First-principles data

Formula & Space group & System & lab value & Theory & Result \\
\hline
K2AuCuTe2 & C2/m & - & - & GGA-PBEsol & lattice constant a 15.56 angstrom; unit-cell edge length b 5.105 angstrom; lattice constant c 5.261 angstrom; crystallographic density D_x 4.721 g/cm3; mean nearest-neighbour (NN) spacing 2.833 angstrom; β (conventional cell) 91.06 ° \\
Fr3KBr4 & Cmmm & +1.5% uniaxial strain along [010] & - & HSE06 hybrid DFT & lattice constant a 10.34 angstrom; unit-cell edge length b 14.83 angstrom; lattice constant c 5.148 angstrom; crystallographic density D_x 4.324 g/cm3; mean nearest-neighbour (NN) spacing 3.593 angstrom; minimum first-shell distance around K 3.517 angstrom \\
Ti2NbAl9 & C2/m & +2% biaxial strain in the (001) plane & - & r2SCAN meta-GGA & lattice constant a 9.583 angstrom; unit-cell edge length b 3.896 angstrom; lattice constant c 11.38 angstrom; crystallographic density D_x 3.704 g/cm3; mean nearest-neighbour (NN) spacing 2.713 angstrom; minimum first-shell distance around Nb 2.732 angstrom \\
NiAg8In5 & Amm2 & at 10 GPa & - & r2SCAN meta-GGA & lattice constant a 4.515 angstrom; unit-cell edge length b 3.007 angstrom; lattice constant c 35.04 angstrom; crystallographic density D_x 10.44 g/cm3; mean nearest-neighbour (NN) spacing 2.787 angstrom; minimum first-shell distance around Ni 2.761 angstrom \\
Sr6Pt2Au & P-31m & -1.2% biaxial strain in the (0001) plane & - & r2SCAN meta-GGA & lattice constant a 7.439 angstrom; lattice constant c 7.227 angstrom; crystallographic density D_x 5.335 g/cm3; mean nearest-neighbour (NN) spacing 3.018 angstrom; minimum first-shell distance around Sr 3.000 angstrom; longest Sr–neighbour distance in the first coordination sphere 3.155 angstrom \\
Hf4PtPd & P4/mmm & -0.75% biaxial strain in the (001) plane & - & r2SCAN meta-GGA & lattice constant a 3.258 angstrom; lattice constant c 10.78 angstrom; crystallographic density D_x 14.73 g/cm3; mean nearest-neighbour (NN) spacing 2.862 angstrom; minimum first-shell distance around Hf 2.853 angstrom; longest Hf–neighbour distance in the first coordination sphere 3.706 angstrom \\
ordered Ta0.5Nb0.5Pd3 & P-6m2 & +2% biaxial strain in the (11-20) plane & - & r2SCAN meta-GGA & lattice constant a 5.571 angstrom; lattice constant c 4.741 angstrom; crystallographic density D_x 12.10 g/cm3; mean nearest-neighbour (NN) spacing 2.709 angstrom; minimum first-shell distance around Pd 2.701 angstrom; longest Pd–neighbour distance in the first coordination sphere 2.869 angstrom \\
Y3ScPt4Ag4 & Cm & +3.6% uniaxial strain along [100] & - & r2SCAN meta-GGA & lattice constant a 9.372 angstrom; unit-cell edge length b 11.03 angstrom; lattice constant c 5.189 angstrom; crystallographic density D_x 10.57 g/cm3; mean nearest-neighbour (NN) spacing 2.795 angstrom; minimum first-shell distance around Y 2.831 angstrom \\
C12H12S4 & P2_1/c & at 4 GPa & - & r²SCAN+D3(BJ) & lattice constant a 5.903 angstrom; unit-cell edge length b 12.96 angstrom; lattice constant c 12.54 angstrom; crystallographic density D_x 1.973 g/cm3; mean nearest-neighbour (NN) spacing 1.235 angstrom; minimum first-shell distance around S 1.728 angstrom \\
AlB4NP4 & R3m & at 5 GPa & - & r2SCAN meta-GGA & lattice constant a 3.122 angstrom; lattice constant c 40.77 angstrom; crystallographic density D_x 3.012 g/cm3; mean nearest-neighbour (NN) spacing 1.882 angstrom \\
magnesium gallate & Pnma & - & MgGa2O4 (inverse spinel, Fd-3m): density = 5.33 g/cm³ & r2SCAN meta-GGA & lattice constant a 9.040 angstrom; unit-cell edge length b 2.890 angstrom; lattice constant c 10.17 angstrom; crystallographic density D_x 5.695 g/cm3; mean nearest-neighbour (NN) spacing 1.979 angstrom; minimum first-shell distance around O 1.909 angstrom \\
Co2HfSi2 & I4/mmm & +2% uniaxial strain along [110] & - & r2SCAN meta-GGA & lattice constant a 3.731 angstrom; lattice constant c 9.493 angstrom; crystallographic density D_x 8.863 g/cm3; mean nearest-neighbour (NN) spacing 2.351 angstrom; minimum first-shell distance around Co 2.225 angstrom; longest Co–neighbour distance in the first coordination sphere 2.225 angstrom \\